First-principles data

We ran HSE06 band edges on the r²SCAN+rVV10 line-up on a shorted capacitor of polar (Pca21) Hf0.5Zr0.5O2 (001) between Ti-ended TiN(111) electrodes (8 cation planes thick, ordered alloy, rock-salt TiN strained to fit the film, abrupt single-domain model, polarization counted from cubic fluorite, with W in place of the metal of the electrode's first plane at its top interface, polarized away from the top interface) (remark: this method missed its lab check; the film became distorted at an interface) and found that its electron barrier Φ_e at the interface with negative bound polarization charge is 1.75 eV, its electron barrier height for polarization directed toward the interface is 0.81 eV, its E_F − E_V at the interface that the polarisation points away from is 3.98 eV and its hole barrier height for polarization directed toward the interface is 4.91 eV.